According to r2SCAN+rVV10, neutral antisite zinc on the magnesium sublattice (ZnMg) (next to 2 Ba, 9 Mg and 1 Zn) in ZnMg11Ba (space group P-1) (26-atom simulation cell) has an electronic DOS in a window of about ±0.4 eV centered on the Fermi energy of 0.423 states/eV per atom.